Calculations on P replacing Al at the Σ5 (310) symmetric tilt boundary about [001] in the θ phase CuAl2 (one solute atom per 0.91 nm²) with DFT (PBEsol) (remark: not checked against measurements) yield an E_seg,min (from a substitutional site in bulk CuAl2, negative if bound) of -0.49 eV.